According to PBE0, a H–vacancy defect pair (H_i–Va_In) in cubic indium oxide (remark: the host may rearrange around v_In–H_i(+1)) has a (2-/+) level relative to the valence band maximum of 2.05 eV.
At the DD-RSH-CAM level, a vacant La site (Va_La) in La4Si2O7Se3 in No. 141 (Wyckoff position 16h (0, 0.01, 0.33)) shows a (3-/-) level relative to the valence band maximum of 1.09 eV and a (3-/-) level's depth below the conduction band minimum of 2.80 eV.
At the r²SCAN level, a vacancy–N defect pair (Va_Ga–N_O) in monoclinic gallium oxide (remark: N_O–v_Ga can rearrange into a lower defect) shows a (3+/4+) level relative to the valence band maximum of 0.83 eV.
According to r2SCAN with HSE06 band edges, a vacant In site (Va_In) in Ruddlesden–Popper BaLa2In2O7 has a (2+/3+) level relative to the valence band maximum of 0.46 eV, a (2+/3+) level's depth below the conduction band minimum of 3.62 eV, a (+/2+) level relative to the valence band maximum of 0.62 eV, a (+/2+) level's depth below the conduction band minimum of 3.46 eV, a (0/+) level relative to the valence band maximum of 1.05 eV and a (0/+) level's depth below the conduction band minimum of 3.03 eV.
According to DD-RSH-CAM, La on Sr's site in Sr2MgSb2 in Cmc21 (site 4a at 0 0.03 0) has a (0/+) level relative to the valence band maximum of 1.46 eV and a (0/+) level's depth below the conduction band minimum of 0.02 eV.
At the HSE06 level, a vacant In site (Va_In) in indium aluminum nitride In2AlN3 in No. 36 (remark: further charges may be stable) shows a (2-/-) level relative to the valence band maximum of 1.68 eV and a (2-/-) level's depth below the conduction band minimum of 0.38 eV.
At the HSE06 level, a Cd interstitial (Cd_i) in zincblende cadmium sulfide (remark: further charges may be stable) shows a (+/2+) level relative to the valence band maximum of 2.00 eV, a (+/2+) level's depth below the conduction band minimum of 0.11 eV, a (0/+) level relative to the valence band maximum of 2.08 eV and a (0/+) level's depth below the conduction band minimum of 0.03 eV.
At the r2SCAN with HSE06 band edges level, a Sb atom occupying a Ge lattice site (Sb_Ge) in BeGeN2 in No. 33 (remark: further charges may be stable) shows a (-/+) level relative to the valence band maximum of 3.72 eV and a (-/+) level's depth below the conduction band minimum of 1.31 eV.
At the PBE0 level, a Ge–C defect pair (Ge_Al–C_Al) in alpha-alumina in No. 167 (remark: C_Al–Ge_Al(-2) has rearranged away from the named sites; the host may rearrange around C_Al–Ge_Al(-2); C_Al–Ge_Al(-3) has rearranged away from the named sites; the host may rearrange around C_Al–Ge_Al(-3)) shows a (3-/2-) level relative to the valence band maximum of 6.45 eV.
According to r2SCAN with HSE06 band edges, C on N's site in c-Zr3N4 in I-43d has a (-/+) level relative to the valence band maximum of 0.75 eV and a (-/+) level's depth below the conduction band minimum of 0.81 eV.
According to r2SCAN with HSE06 band edges, a F atom occupying an O lattice site (F_O) in SrTe3O8 in No. 84 (Wyckoff position 8k (0.19, 0.59, 0.19)) has a (-/+) level relative to the valence band maximum of 2.42 eV and a (-/+) level's depth below the conduction band minimum of 1.30 eV.
At the HSE06 level, a Se interstitial (Se_i) in ordered BeSe0.5S0.5 in No. 122 shows a (+/2+) level relative to the valence band maximum of 0.64 eV, a (+/2+) level's depth below the conduction band minimum of 3.05 eV, a (0/+) level relative to the valence band maximum of 0.68 eV and a (0/+) level's depth below the conduction band minimum of 3.01 eV.
According to HSE06, the H interstitial (H_i) in chalcopyrite zinc tin nitride has a (0/+) level relative to the valence band maximum of 1.17 eV and a (0/+) level's depth below the conduction band minimum of 0.00 eV.
According to PBE0, a vacancy–Zn defect pair (Va_Al–Zn_Al) in w-aluminum nitride (remark: Zn_Al–v_Al can rearrange into a lower defect) has a (-/0) level relative to the valence band maximum of 1.93 eV, a (2-/-) level relative to the valence band maximum of 2.67 eV and a (3-/2-) level relative to the valence band maximum of 3.33 eV.
According to HSE06, a P atom occupying a Si lattice site (P_Si) in olivine-type Mg2SiSe4 has a (-/+) level relative to the valence band maximum of 1.81 eV, a (-/+) level's depth below the conduction band minimum of 1.26 eV, a (3-/-) level relative to the valence band maximum of 2.77 eV and a (3-/-) level's depth below the conduction band minimum of 0.29 eV.
According to HSE06, a Cd atom occupying an Ag lattice site (Cd_Ag) in silver metaborate in No. 9 has a (-/+) level relative to the valence band maximum of 1.46 eV and a (-/+) level's depth below the conduction band minimum of 1.31 eV.
At the DD-RSH-CAM level, a vacant vanadium site (Va_V) in calcium bismuth vanadium oxide CaBi6V4O20 in No. 2 (crystallographic site 2i, (x, y, z) = (0.06, 0.27, 0.76)) shows a (2-/-) level relative to the valence band maximum of 2.49 eV, a (2-/-) level's depth below the conduction band minimum of 2.47 eV, a (5-/2-) level relative to the valence band maximum of 2.58 eV and a (5-/2-) level's depth below the conduction band minimum of 2.37 eV.
At the DD-RSH-CAM level, the Li interstitial (Li_i) in zinc bromide in No. 142 (remark: further charges may be stable) shows a (0/+) level relative to the valence band maximum of 5.51 eV and a (0/+) level's depth below the conduction band minimum of 0.64 eV.
At the r2SCAN with HSE06 band edges level, a Br atom occupying a Se lattice site (Br_Se) in calcium magnesium selenide CaMgSe2 in No. 166 shows a (0/+) level relative to the valence band maximum of 3.33 eV and a (0/+) level's depth below the conduction band minimum of 0.03 eV.
At the r2SCAN with HSE06 band edges level, interstitial O in Mg2V2O7 in P-1 shows a (+/2+) level relative to the valence band maximum of 1.05 eV, a (+/2+) level's depth below the conduction band minimum of 3.27 eV, a (0/+) level relative to the valence band maximum of 1.54 eV, a (0/+) level's depth below the conduction band minimum of 2.77 eV, a (2-/0) level relative to the valence band maximum of 2.79 eV and a (2-/0) level's depth below the conduction band minimum of 1.53 eV.
According to r2SCAN with HSE06 band edges, a N atom occupying an O lattice site (N_O) in defect spinel Zn2Ti3O8 (8c lattice site at (0.39, 0.39, 0.39) in reduced coordinates) (remark: further charges may be stable) has a (2+/3+) level relative to the valence band maximum of 1.48 eV, a (2+/3+) level's depth below the conduction band minimum of 2.93 eV, a (-/2+) level relative to the valence band maximum of 1.74 eV and a (-/2+) level's depth below the conduction band minimum of 2.68 eV.
At the DD-RSH-CAM level, a vacant O site (Va_O) in ordered Mg0.75Zn0.25O in No. 215 (remark: further charges may be stable) shows a (+/2+) level relative to the valence band maximum of 3.54 eV, a (+/2+) level's depth below the conduction band minimum of 2.94 eV, a (0/+) level relative to the valence band maximum of 4.27 eV and a (0/+) level's depth below the conduction band minimum of 2.22 eV.
At the HSE06 level, B on Ga's site next to Li on Ga's site in wurtzite GaN in P63mc (remark: the host may rearrange around B_Ga–Li_Ga(+1)) shows a (0/+) level relative to the valence band maximum of 0.51 eV and a (0/+) level's depth below the conduction band minimum of 2.69 eV.
At the r2SCAN with HSE06 band edges level, antisite N on the Al sublattice (N_Al) in chalcopyrite Ga0.5Al0.5N shows a (2-/-) level relative to the valence band maximum of 4.16 eV and a (2-/-) level's depth below the conduction band minimum of 0.08 eV.